Simulation summary

transition-state theory on r²SCAN+rVV10 predicts that the reaction O-H* + RuCp2 → O-Ru(C5H5)* + CpH (RuCp2 = bis(cyclopentadienyl)ruthenium) at a full inhibitor layer of bis(dimethylamino)dimethylsilane (bound by SiMe2(NMe2)2 + H* → SiC4H12N* + C2H7N; 2.1 per nm²) on amorphous SiO2 with 4.1 OH per nm² (1.45 nm² cell, gas at 10 Pa) (remark: not checked against measurements; an unconfirmed saddle; one patch of a glass that a learned potential made; the separated products may be too high; the slab has a lower form; with estimated vibrations) has a log10 of the site-normalized net reaction rate in s⁻¹ at 150 °C, with competing channels neglected of -22.2, a log10 of the site-normalized net reaction rate in s⁻¹ at 250 °C, with competing channels neglected of -17.7 and a log10 of the site-normalized net reaction rate in s⁻¹ at 350 °C, with competing channels neglected of -15.0.
transition-state theory on optB88-vdW//r²SCAN+rVV10 gives the reaction MoCl5 → MoCl4* + Cl* at a full inhibitor layer of butanal (bound by butanal → C4H7O* + ½ H2; 5.9 per nm²), less one molecule per cell, on pristine Mo(110) (1.54 nm² periodic slab, gas held at 10 Pa) (remark: not checked against measurements; each molecule is taken to wait as the bound ion; from a constrained structure, not a true saddle; other bonds change too; the adsorbed precursor is ionized, so this holds only at about one per cell; the inhibitors move aside, over an unknown barrier; the product can fall back, so it assumes a further step that takes 1 s; the top may be a constrained point on the way into the layer; with estimated vibrations) a log10 of the site-normalized net reaction rate in s⁻¹ at 250 °C, with competing channels neglected of -1.7, a log10 of the site-normalized net reaction rate in s⁻¹ at 400 °C, with competing channels neglected of 0.0 and a log10 of the site-normalized net reaction rate in s⁻¹ at 550 °C, with competing channels neglected of -1.3.
transition-state theory on ωB97M-V//r²SCAN+rVV10 predicts that the reaction [C2H5O]* + Mo(NtBu)2(NMe2)2 → NMe2* + [C2H5O]Mo(NtBu)2(NMe2) (Mo(NtBu)2(NMe2)2 = bis(tert-butylimido)bis(dimethylamido)molybdenum) at a full inhibitor layer of ethanol (bound by EtOH + OH* → C2H5O* + H2O; 5.4 per nm²), less one molecule per cell, on a-Al2O3 with an OH site density of 7.2 sites/nm² (1.11 nm² periodic slab, gas held at 10 Pa) (remark: not checked against measurements; crowded by its periodic images; from a constrained structure, not a true saddle; in the adsorbed product the ligand only bridges to the surface; one patch of a glass that a learned potential made; the constraint may raise the top; the slab has a lower form; with estimated vibrations) has a log10 of the site-normalized net reaction rate in s⁻¹ at 150 °C, with competing channels neglected of -15.6, a log10 of the site-normalized net reaction rate in s⁻¹ at 250 °C, with competing channels neglected of -14.1 and a log10 of the site-normalized net reaction rate in s⁻¹ at 350 °C, with competing channels neglected of -13.1.
transition-state theory on optB88-vdW//r²SCAN+rVV10 gives the reaction Ru(dmbd)(CO)2* + H2 → Ru(dmbd)(CO)(H2)* + CO on OH-terminated amorphous TiO2 (4.1 groups/nm²) bearing Ru(dmbd)(CO)2* formed from Ru(dmbd)(CO)3 by CO elimination (1.46 nm² periodic slab, gas held at 10 Pa) (remark: not checked against measurements; one patch of a glass that a learned potential made; the ligand could probably leave far faster unaided; with estimated vibrations) a log10 of the site-normalized net reaction rate in s⁻¹ at 150 °C, with competing channels neglected of -12.9, a log10 of the site-normalized net reaction rate in s⁻¹ at 250 °C, with competing channels neglected of -9.4, a log10 of the site-normalized net reaction rate in s⁻¹ at 350 °C, with competing channels neglected of -7.0 and a log10 of the site-normalized net reaction rate in s⁻¹ at 450 °C, with competing channels neglected of -5.3.